First-principles data

La2LuScO6 in P-6m2, titanium atom occupying a lutetium lattice site, 1 of 4 replaced; DD-PBE0; theoretical width of the largest electronic gap close to EF 3.387 eV; theoretical energy separation between the highest filled and lowest empty states 1.908 eV; M_tot per cell 1 Bohr magnetons; max. atomic spin moment ms 0.079 Bohr magnetons
Pd4Ge in Cmmm, neutral palladium vacancy (next to 2 Ge and 9 Pd), supercell size: 30 atoms, chemical potential limit: Ge-rich; r2SCAN; formation energy 0.88 eV
hcp Ag in P63/mmc; OFR2; N(E) within ~0.4 eV of EF 0.278 states/eV per atom
CaMgNiGe2 in I-4m2, zirconium atom occupying a calcium lattice site, 1 of 5 replaced; PBEsol; N(E) within ~0.4 eV of EF 0.345 states/eV per atom
V2Se3 in Cm, (010) surface, 20.6 Å film; BEEF-vdW; electron work function 4.99 eV
Bi3Te2Se2 in C2/m, (110) surface, 8.3 Å film; HSE06 (remark: doubtful: it includes the strain energy of another functional's geometry); E_surf 0.21 J/m²
LaC8 in P6/mmm, (10-11) surface, 6.3 Å film; PBEsol; E_surf 1.59 J/m²
Ag4Zn5, (100)-cut slab, thickness ≈ 8 Å, indexed as {110} in the underlying cubic cell, Cu substituted for the outermost Ag; PBEsol; N(E) within ~0.2 eV of EF 0.305 states/eV per atom
LaCdInGaAl4 in P4mm; PET-OMAD-S (machine-learned potential) (remark: doubtful: the cell and its end members may not have kept one structure); mixing energy relative to LaCdGa2Al4 and LaCdIn2Al4 in the P4/mmm structure 0.958 meV atom⁻¹
zinc-blende MgSe, tin atom occupying a magnesium lattice site, 1 of 27 replaced; HSE06; theoretical width of the largest electronic gap close to EF 1.862 eV; theoretical energy separation between the highest filled and lowest empty states 1.862 eV [experiment: undoped MgSe (zinc blende, F-43m): band gap 4.05 eV (300 K)]
ordered Sr0.5Ca0.5SnTe2 in P2/m; r²SCAN0; theoretical width of the largest electronic gap close to EF 2.413 eV; theoretical energy separation between the highest filled and lowest empty states 2.413 eV
RhGaSe3, neutral gallium vacancy in a sheet, 20-atom cell, μi = μi(pure element); SCAN (remark: doubtful: it includes the strain energy of another functional's geometry); formation energy 2.87 eV